gaseous IrCp(vtms)(CO), vtms: vinyltrimethylsilane by ωB97M-V//PBE0-D3(BJ) → ground-state multiplicity 1
m-phase HfO2 with P21/c symmetry, -3% biaxial strain relative to the polar phase's (111) plane, lowest-energy orientation for this phase by r2SCAN+rVV10 (remark: the monoclinic phase is strongly distorted) → mean atomic charge of Hf from Bader analysis 2.72 e, mean atomic charge of O from Bader analysis -1.36 e
clean NiSi(010) (Pnma setting, b the shortest axis), 1.13 nm² slab cell by rev-vdW-DF2//r2SCAN+rVV10 → work function 4.87 eV
gaseous Al(iPr)Cl2, name: dichloro(isopropyl)aluminium by r2SCAN-D4//ωB97X-D3(BJ) (remark: this method's mean absolute error is over its lab check's limit) → vertical ionisation energy (VIE) 9.59 eV
gaseous AlMe2(iBu), name: isobutyldimethylaluminium by ωB97M-V//ωB97X-D3(BJ) → vertical ionisation energy (VIE) 9.12 eV, IE_ad 8.20 eV
zinc-blende GaAs (F-43m), interstitial Na by r2SCAN with HSE06 band edges + a hydrogenic model with r2SCAN's band mass (remark: a lower state may be missing; spin-orbit coupling matters here, and is left out) → (+/0) defect level above the top of the valence band 1.35 eV, (+/0) defect level below the bottom of the conduction band 0.01 eV
reaction Al(N(CH3)2)* + H* → Al* + HN(CH3)2* on Al-terminated γ-TiAl(110) by harmonic transition-state theory on rev-vdW-DF2 (remark: this method missed its lab check on barriers) → log10 of the forward rate constant in site⁻¹ s⁻¹ at 200 °C and unit coverages -3.2, log10 of the forward rate constant in site⁻¹ s⁻¹ at 300 °C and unit coverages -0.2, log10 of the forward rate constant in site⁻¹ s⁻¹ at 400 °C and unit coverages 1.9, log10 kb (s⁻¹ per site, unit coverages) at 300 °C 7.4
complexation reaction [AuI(H2O)] + I⁻ ⇌ [AuI2]⁻ + H2O in aqueous solution by r2SCAN-D4/SMD//B3LYP-D4 with 12 explicit outer waters (remark: the same calculation in ωB97M-V/SMD missed its lab check; the method's mean absolute error on like measurements is 1.9 log units) → log10 of the association constant at 25 °C 9.8
Si2 Ti1 (Fddd), random substitution of silicon by titanium, Si-site fraction 9%, overall site fraction 6.2/100 by r2SCAN on PBEsol geometries → density of states at the Fermi level 0.48 states/(eV atom)
aqueous conversion of [Fe(NH3)3(OH)(H2O)2]²⁺ (octahedral, sextet) to [Fe(NH3)3(OH)(H2O)]²⁺ (trigonal bipyramidal, sextet), liquid water as the balancing species by LC-ωPBE-D3(BJ)/SMD//B3LYP-D4 with no outer waters (remark: not checked against measurements) → standard Gibbs free energy change at 25 °C 8.5 kJ mol⁻¹
surface decomposition of SiCl3I* to SiCl2I* + Cl* on the Si termination of tetragonal-phase MoSi2(112) by r2SCAN+rVV10//rev-vdW-DF2 (remark: not checked against measurements) → energy of reaction with all species adsorbed separately -1.61 eV
dissociative attachment process e + RuHF2 → H + RuF2⁻ in the gas phase by CCSD(T)//ωB97X-D3(BJ) (remark: not checked against measurements) → Eth (thermochemical, 0 K) 0.30 eV
adsorbate-free W(110), surface W atom (bonded to 10 W, and to S of the adsorbate; level with the adsorbate-free surface's top heavy atom) beside intact adsorbed thiophene, adsorbed at a surface density of 0.88 × 10¹⁴ per cm² by PBEsol ΔSCF on r2SCAN+rVV10 geometries (remark: its lab check passed, but had no case like this; at best metastable, as a reacted form is lower) → tungsten 4f7/2 electron binding energy below the Fermi level after calibration against a single experimental peak 31.08 eV, W 4f7/2 BE shift from the substrate signal -0.31 eV
clean copper (111) surface, (cyclopentadienyl)tris(dimethylamido)hafnium adsorbed on a full inhibitor layer of butanethiol (bound by BuSH → C4H9S* + ½ H2; 6.1 per nm²), less one molecule per cell,, in-plane cell area 1.48 nm² by rev-vdW-DF2//r2SCAN+rVV10 (remark: not checked against measurements) → molecular ΔE_ads (negative for binding) -0.64 eV
surface of dried amorphous SiO2, with exposed Si atoms under strain and 1.4 free OH per square nanometre, P atom (in C4H10O3P; bonded to 3 O and C) of reacted BuPO3H2 (split into C4H10O3P (on Si) and H (on O)), adsorbed at a surface density of 0.69 × 10¹⁴ per cm² by PBEsol ΔSCF on r2SCAN+rVV10 geometries (remark: not checked against measurements; one small patch, and a learned potential made the glass; the surface is metastable, as it has a lower form; other products may be lower) → core-level P 2p3/2 binding-energy shift (relative to P bonded to 3 O and C in gaseous BuPO3H2) 0.36 eV
low-density a-InGaZnO4 (ρ = 5.24 g/cm³), O atom (bonded to 1 In and 3 Zn; 2.88 Å from the defect) at interstitial H (charge -1; as H on metal; nearest metals Zn at 1.6 Å, Zn at 1.7 Å, In at 3.3 Å, Zn at 3.4 Å and Zn at 3.4 Å) by DFT (r2SCAN) (remark: not checked against measurements; a learned potential made the glass; usually not the lowest form at this charge; without the cell's charged background, about 0.2 eV higher per unit of positive charge; with the core hole its sign may differ) → O 1s binding energy shift without final-state effects, relative to the O average in the defect-free film 0.22 eV, initial-state O 1s core-level binding energy shift relative to the same atom in the defect-free structure -0.04 eV
gaseous FeF(CO)2, name: dicarbonylfluoroiron by ωB97X-D3(BJ) (remark: a ground state's spin is unsure) → net Hirshfeld charge on the Fe atom 0.28 e, net Hirshfeld charge on the F atom -0.36 e, Hirshfeld charge per carbonyl ligand 0.04 e, net Hirshfeld spin population at the Fe site 2.96, net Hirshfeld spin population at the F site 0.12, Hirshfeld spin per CO -0.04
polar Pca2₁ ZrO2 containing Gd on 12.5% of cation sites together with compensating O-site vacancies on 3.12% of O sites, (111) film, εxx = εyy = 0%, single SQS cell (Zr28Gd4O62) by DFT (LDA) (remark: not checked against measurements; a more distorted form of the stress-free polar phase is lower; 4f levels left out) → calculated E_gap (counting any defect levels) 3.49 eV
rutile TiO2 with 2 Ti replaced by In and 2 by Sb in a supercell of 8 formula units, lowest arrangement found, stress-free, space group Cmmm, the ideal rutile cell's axes a ≤ b by DFT (LDA) (remark: not checked against measurements) → cell parameter a 4.646 Å, lattice parameter b 4.646 Å, c-axis length 3.060 Å, cell volume divided by the number of formula units 33.03 Å³, greatest deviation of any interaxial angle from 90° 0.4 deg
germanium-doped tetragonal-phase Hf0.5Zr0.5O2 (P42/nmc), doping level 6.25% of cation sites, epitaxially strained to the (001) plane of the polar phase at -3% biaxial strain, in its own lowest-energy orientation, single Hf15Zr15Ge2O64 SQS by HSE06 on r2SCAN+rVV10 geometries (remark: not checked against measurements; the tetragonal cell is distorted, and is tetragonal only on average) → ΔE_HOMO relative to the polar Pca2_1 film, aligned at the anions -0.13 eV, lowest unoccupied level relative to that of the polar Pca21 film, aligned at the anions 0.37 eV
the gas-phase dissociation Rh(MeCp)(cod) → Rh(cod) + MeCp, cod: 1,5-cyclooctadiene by PBE0-D3(BJ)//ωB97X-D3(BJ) (remark: not checked against measurements) → energy required to break the bond at T = 0 K 3.83 eV
CoH(PF3)2* fragmentation step giving CoH(PF3)* + PF3* on an Co(0001) slab by harmonic transition-state theory on RPBE//rev-vdW-DF2 (remark: a ligand is bound by another atom than usual; an earlier saddle may be higher; the saddle is mainly another motion than the bond's breaking) → log10 kb (s⁻¹ per site, unit coverages) at 300 °C 7.2
B3 Co1 V1 (Cmcm), r2SCAN cell and atomic positions, with b > a > c by LAK → G/A (ballistic) across (111) 0.616 ×10¹⁵ S/m²
Al2O3 (amorphous, bare surface), C atom (in CH3; bonded to 3 H, and to Al of the surface) of reacted AlMe3 (split into C2H6Al (on Al and O) and CH3 (on Al)), adsorbed at a surface density of 0.90 × 10¹⁴ per cm² by PBEsol ΔSCF on r2SCAN+rVV10 geometries (remark: its lab check passed, but had no case like this; one small patch, and a learned potential made the glass; other products may be lower) → BE(C 1s) relative to E_vac of the surface prior to adsorption (single-line experimental calibration) 288.87 eV